compound; case; method; remark; ΔE_rxn (to separated products) [eV]; surface reaction energy before desorption of the gaseous product [eV]; volatile by-product desorption energy [eV]
OH-functionalized amorphous SiO2 (4.1 groups/nm²); "reaction O-H* + O-Pd(hfac)* → (O)2Pd* + Hhfac (later ligand exchange; following O-H* + Pd(hfac)2 → O-Pd(hfac)* + Hhfac; the grafted Pd is bonded to one O and one OH of the surface), 1.45 nm² supercell"; RPBE//r2SCAN+rVV10; "not checked against measurements; may be largely strain; one patch of a glass that a learned potential made"; 2.09; 1.58; 0.52